formula	space group	system	theory	lowest optical phonon at the zone centre (negative if imaginary) [cm⁻¹]
BiVO4	I41/a	on the lattice of InVO4	CAM-B3LYP	83.37